tetragonal PdPtSi [P4/mmm] (2/2 superlattice) was studied in r²SCAN, where its N(E) within ~0.4 eV of EF equals 0.321 states/eV per atom, its isotropic shear modulus μ (Hill approximation) equals 63.63 GPa, its isotropic Young's modulus in the Voigt–Reuss–Hill (VRH) scheme equals 172.6 GPa, its Voigt-Reuss-Hill Poisson ratio ν_VRH equals 0.356, its polycrystalline P-wave velocity equals 4.909 km s⁻¹ and its polycrystalline shear wave velocity equals 2.319 km s⁻¹.

monoclinic LaBrClI [Pm] (3/3 superlattice) was studied in SCAN+rVV10, where its orientationally averaged effective hole mass (harmonic average) equals 1.336 m₀.

cubic Sr2Rh [Fm-3m] was studied in WC, where its N(E) within ~0.4 eV of EF equals 0.713 states/eV per atom.

Within SevenNet-l3i5 (machine-learned potential), rhombohedral GeZrO3 [R3m] is found to have a V/N of 15.1 Å³/atom.

Within GGA-PBEsol, trigonal NaAlTe2 [P-3m1] is found to have an orientationally averaged effective hole mass (harmonic average) of 0.362 m₀.

Within PET-OMat-S (machine-learned potential), tetragonal ScTiGa [P4/nmm] is found to have a V/N of 19.3 Å³/atom.

cubic HfMn4Zn [F-43m] was studied in r²SCAN (remark: doubtful: a missing or small moment may come from starting with too little spin, or none), where its V/N equals 12.7 Å³/atom.

Within r²SCAN, trigonal ordered IrSn0.5Ge0.5 [P-3m1] (2/2 superlattice) is found to have a ΔEf of -0.23 eV per atom.

anti-CdI2-type Ta2C was studied in GGA-PBEsol, where its compression modulus equals 273 GPa.

monoclinic Pd2NiPtSi2 [P21/m] (4/4 superlattice) was studied in AM05 (remark: doubtful: it includes the strain energy of another functional's geometry), where its ΔEf equals -0.72 eV per atom.

tetragonal Ta2WMn [P4/mmm] was studied in revTPSS, where its N(E) within ~0.4 eV of EF equals 0.569 states/eV per atom.

hexagonal NbMoRu2Co2 [P-6m2] (1/1 superlattice) was studied in LAK, where its V/N equals 13.9 Å³/atom.